Simulation summary

crystal  system  theory  remark  result
gaseous AlH2(NiPr2)  name: (diisopropylamido)dihydridoaluminium  ωB97M-V//ωB97X-D3(BJ)  not checked against measurements; the ion is at best metastable  adiabatic electron affinity EA_ad -0.13 eV; vertical detachment energy of the anion 0.55 eV
SF6 adsorbed on Si(100)-(2×1), with one Cl on each dimer atom  coverage 0.85 per nm², intact  RPBE-D3//r2SCAN+rVV10  not checked against measurements  electronic adsorption energy ΔE_ads, exothermic negative -0.13 eV
RuH(PF3)3* → RuH(PF3)2* + PF3* on Ru(0001)  -  harmonic transition-state theory on optB88-vdW//rev-vdW-DF2  the same calculation in rev-vdW-DF2 missed its lab check on barriers; a bond is so stretched that an adsorbate may be little more than its pieces; a ligand is bound by another atom than usual; an earlier saddle may be higher  log10 of the reverse rate constant in s⁻¹ at 300 °C, per site at unit coverages 6.4
free pair of neutral tin and barium atoms  energies in the center-of-mass system, collision at zero impact parameter, lowest state found  scalar-relativistic ωB97M-V  not checked against measurements  closest-approach distance at 1 eV 2.384 angstrom; closest-approach distance at 3 eV 2.195 angstrom; closest-approach distance at 10 eV 1.921 angstrom; closest-approach distance at 30 eV 1.631 angstrom; closest-approach distance at 100 eV 1.294 angstrom; closest-approach distance at 300 eV 1.012 angstrom
Ga2O3 (amorphous)  Ga atom (bonded to 5 O; 3.68 Å from the defect) at an O vacancy (charge 0; the missing O was bonded to 3 Ga; nearest metals Ga at 1.5 Å, Ga at 1.6 Å, Ga at 2.5 Å, Ga at 3.3 Å and Ga at 3.3 Å)  HSE06 on r2SCAN geometries  such values missed their lab check; a learned potential made the glass  gallium-71 quadrupolar coupling C_Q -21.3 MHz
amorphous phase of GeS2  reaction S-S + HF → S-F + H-S of one molecule with one S-S bond, at one 2.02 Å bond picked for a low product and as typical, with the attacked S bonded to 1 S and 1 Ge, and the leaving S to 1 S and 1 Ge at an angle of 105° to the bond, in the product  r2SCAN+rVV10  a learned potential made the glass  Bader charge on S at the site of attack 0.19 e; net Bader charge on the departing S -0.26 e; QTAIM charge of the molecule's F atom -0.65 e; QTAIM charge of the transferred H atom 0.02 e
TiN(100) (clean surface)  O atom (bonded to H and C, and to Ti of the surface) of intact adsorbed CF3COOH, coverage = 0.86/nm2  RPBE ΔSCF on r2SCAN+rVV10 geometries  its lab check passed, but had no case like this; at best metastable, as a reacted form is lower  Fermi-referenced O 1s XPS binding energy calibrated to a single measured peak 533.55 eV
a free-standing (001) film of 6 cation layers cut from antipolar orthorhombic (Pbca) HfO2  indexed on a 10.0 × 5.2 × 5.0 Å cell, in-plane lattice relaxed, with areas as cut, bare  LDA on r2SCAN+rVV10 geometries  not checked against measurements  surface energy γ (mean of both faces) 2.00 J m⁻²; total energy relative to the bulk m-phase (P21/c) 571.4 meV per cation; energy of the parent bulk crystal relative to the bulk monoclinic (P21/c) phase 28.9 meV per cation; absolute vacuum-level difference between the two surfaces 0.00 eV
heavily doped Ge (Fd-3m) with Si substituting for 1.56% of the host atoms (6.8×10²⁰ cm⁻³)  periodic charge-neutral doping, pristine r2SCAN lattice constants, SOC not included, using the L-valley conduction band edge  LAK on r2SCAN geometries  not checked against measurements  change in energy on doping of the lowest level arising from the conduction band edge splitting -0.004 eV; spectral weight of the lowest level of the split conduction band edge 91 %; energy of the second-lowest split conduction-band-edge level in the doped crystal relative to the undoped edge 0.070 eV; spectral weight of the second-lowest level formed by splitting of the conduction band edge Ec 9 %
F⁻ + CrO2⁺ ion-pair channel of gas-phase CrO2F under electron impact  -  PBE0-D3(BJ)//ωB97X-D3(BJ)  not checked against measurements; the double hybrid and the other functionals disagree  thermochemical onset at 0 K 11.41 eV
monolayer MoS2, with one top S in 16 missing  etch step CCl4(g) → CCl3 (near the surface, with no covalent bond to it) + Cl (on 3 Mo) (CCl4 breaking its C-Cl bond), simulation cell with a 1.40 nm² cross-section parallel to the surface  RPBE//r2SCAN+rVV10  not checked against measurements; the path was followed in a higher electronic state  reaction energy relative to the separated reactants 0.59 eV
amorphous Si2N2O surface model with NH2, OH and NH groups at respective areal densities of 1.7, 3.4 and 3.4 nm⁻²  reaction O-[C3H9Si]* + HfCl4 → O-HfCl3* + [C3H9Si]Cl at a full inhibitor layer of (dimethylamino)trimethylsilane (bound by SiMe3(NMe2) + H* → SiC3H9* + C2H7N; 2.5 per nm²), less one molecule per cell,, surface cell area 1.18 nm², p = 10 Pa  transition-state theory on rev-vdW-DF2//r2SCAN+rVV10  not checked against measurements; its edge-sharing tetrahedra may be unusually reactive; one patch of a glass that a learned potential made; the slab has a lower form; with estimated vibrations  log10 of the first-order rate constant for reaction of the adsorbed species, in s⁻¹, at 250 °C -2.8
amorphous In-Ga-Zn oxide (In:Ga:Zn = 4:2:3)  O atom (bonded to 2 In and 2 Zn at 1.95 to 2.19 Å), defect-free, quenched sample 1  r2SCAN with semicore states  such values missed their lab check; a learned potential made the glass  nuclear quadrupole coupling constant C_Q of ¹⁷O -2.25 MHz
a-SiO2 (4.1 OH/nm²)  WF6 adsorbed on a full inhibitor layer of (dimethylamino)trimethylsilane (bound by SiMe3(NMe2) + H* → SiC3H9* + C2H7N; 2.8 per nm²), less one molecule per cell,, cell footprint 1.45 nm²  transition-state theory on HSE06-D3(BJ)//r2SCAN+rVV10  not checked against measurements; one patch of a glass that a learned potential made; the slab has a lower form; with estimated vibrations  lg(k_des/s⁻¹), molecular desorption, T = 250 °C 12.4; lg(k_des/s⁻¹), molecular desorption, T = 400 °C 13.1
amorphous In-Ga oxide (In:Ga = 1:1)  O atom (bonded to 2 In and 1 Ga at 1.86 to 2.07 Å), defect-free, quenched sample 2  LAK on r2SCAN geometries  such values missed their lab check; a learned potential made the glass  nuclear quadrupole coupling constant C_Q of ¹⁷O 5.03 MHz
amorphous oxide with a metal composition of In:Ga:Zn = 1:1:2  H atom (neighbours Ga at 1.66 Å (which has 3 O), Zn at 1.70 Å (3 O); nearest O at 2.67 and 2.81 Å) at an O vacancy holding one H (charge 0; as H on metal; the missing O was bonded to 1 Ga and 2 Zn; nearest metals Ga at 1.8 Å, Zn at 2.1 Å, Zn at 2.7 Å, Zn at 2.8 Å and Zn at 3.7 Å)  HSE06 on r2SCAN geometries  a learned potential made the glass; it may ionize in a larger cell; this form is never the stable one in HSE06  site-projected s spin magnetisation (PAW sphere) 0.003 electrons